## tetragonal PtS
DFT-PBEsol results
C44: 28.45 GPa
Poisson's ratio from the Hill-averaged bulk and shear moduli: 0.395
longitudinal wave speed cL in a polycrystal: 4.345 km s⁻¹
transverse sound velocity vt of the polycrystalline aggregate: 1.812 km s⁻¹
Debye temperature from elastic constants: 231.6 K

## ordered Mg0.75Zn0.25Te (P-43m, #215), Cl replacing Te (ClTe), 1 in 16
DFT-r2SCAN results
remark: doubtful
net spin magnetization integrated over the cell: 0.247 μ_B
largest on-site spin moment: 0.041 μ_B

## HfGeSn2O8 (Immm, #71)
DFT-PBE results
longitudinal wave speed cL in a polycrystal: 6.531 km s⁻¹
transverse sound velocity vt of the polycrystalline aggregate: 3.567 km s⁻¹
Debye temperature from elastic constants: 517.7 K

## SbNbS4 (P-6m2, #187), Ge replacing Sb (GeSb), 11.1% Ge
rVV10 results
electronic DOS in a window of about ±0.4 eV centered on the Fermi energy: 0.590 states/eV per atom

## LuReNiAl (F-43m), (110) surface, 8.9 Å film
DFT-PBE results
electronic DOS in a window of about ±0.2 eV centered on the Fermi energy: 1.031 states/eV per atom

## ordered GaTe0.5Se0.25S0.25 (Cm, #8), two-dimensional (2D) nanosheet, 2 layers
PBE+D3(BJ) results
energy of cleavage: 0.31 J m-2

## B1 BaO
DFT-PBE results
volume per atom: 22.1 A^3/atom

## ZrMgSb2 (R-3m, #166), Sn replacing Sb (SnSb), 1 in 14
DFT-PBEsol results
lattice constant a: 3.982 Å
length of lattice vector c: 21.78 Å
average of the 6 shortest interatomic distances from the doping site: 2.947 Å
relative change in volume per atom: -0.279 %

## ordered Mg0.5Zn0.5Sc2O4 (F-43m, #216)
DFT-PBEsol results
CBM effective mass: 0.55 m₀

## YTaSi2 (Pmc21), (010) surface, 15.9 Å film
RPBE results
work function Φ: 3.11 eV

## Ge5SiP6 (Cm, #8), two-dimensional (2D) nanosheet, 2 layers
PBE+D3 results
ionization potential (IP): 4.97 eV

## CrPS4 (C2/m), sheet, 2 layers
DFT (LDA) results
largest on-site spin moment: 2.894 μ_B

## cubic SrF2 (Fm-3m), (311) surface, 10.4 Å film
WC results
remark: doubtful: it includes the strain energy of another functional's geometry
surface energy σ: 0.87 J m-2
measured: SrF2 (fluorite, Fm-3m): surface energy 0.356 J/m² (controlled cleavage)

## Cd2MgSe3 (P3m1, #156), As replacing Se (AsSe) (site 2 of 6), 1 in 18
DFT-HSE06 results
calculated occupied-unoccupied gap: 0.000 eV

## YLaO3 (P-3m1, #164), (11-20) surface, 5.7 Å film
PET-OMAD-S (machine-learned potential) results
surface energy σ: 1.13 J m-2

## SnZrGeSiO8 (Pm, #6)
DFT-HSE06 results
remark: doubtful: it includes the strain energy of another functional's geometry
ΔH_mix relative to Sn2GeSiO8 (Pm) and Zr2GeSiO8 (Pm): 2.785 meV per atom

## rutile GeO2 (P42/mnm), (001) surface, 7.2 Å film
DFT (LDA) results
CBM depth below vacuum: 6.42 eV

## Y2C2IBr (Cm)
PBE+D3(BJ) results
volume per atom: 22.5 A^3/atom

## Fe2P (P4/nmm), Mn substituting for Fe (13-fold site), 25% Mn
AM05 results
electronic DOS in a window of about ±0.4 eV centered on the Fermi energy: 1.019 states/eV per atom
degree of spin polarisation around EF: -46.20 %
net spin magnetization integrated over the cell: 6.688 μ_B
largest on-site spin moment: 2.756 μ_B

## ordered Ga0.4Al0.6P (Cm, #8), (010) surface, 5.8 Å film
DFT-PBEsol results
surface energy σ: 1.00 J m-2

## B20 MnSi (P213), (001) surface, 9.0 Å film
PW91 results
work function Φ: 4.31 eV

## IrTiO3 (R3c, #161)
DFT-PBE results
heat of formation: -1.61 eV/atom

## zinc-blende BiGa (F-43m, #216), (110) surface, 11.4 Å film
WC results
work function Φ: 3.95 eV

## V3TiO8 (Cmmm, #65)
DFT-r2SCAN results
lattice constant a: 6.419 Å
length of lattice vector b: 6.452 Å
length of lattice vector c: 5.735 Å

## ordered In0.5Ga0.5Se (R3m, #160)
DFT (LDA) results
volume per atom: 25.9 A^3/atom

## ferroelectric LiTaO3 (R3c), (11-20) surface, 7.7 Å film
rVV10 results
remark: doubtful: it includes the strain energy of another functional's geometry
surface energy σ: 1.61 J m-2

## Sr2TiNbO6 (I4/m)
DFT-PBE results
volume per atom: 12.9 A^3/atom

## IrTiSi2 (Pmc21, #26), (110) surface, 8.9 Å film
DFT-r2SCAN results
remark: doubtful: it includes the strain energy of another functional's geometry
surface energy σ: 0.97 J m-2

## rock-salt RbH (Fm-3m)
DFT-PBEsol results
εs: 8.4

## SnTaS4 (P2/m, #10)
PBE+D3(BJ) results
lowest q = 0 optical phonon frequency ν_opt (minus sign if imaginary): 34.77 1/cm

## NaCl-type AgCl, (001) surface, 5.4 Å film
DFT-PBEsol results
ionization potential (IP): 5.72 eV
measured: AgCl (Fm-3m): ionisation energy 7.55 eV (UPS)

## AlMnGe, thin (001)-oriented layer, about 12 Å thick, with Ga for the outermost Al
DFT-PBEsol results
work function Φ: 4.83 eV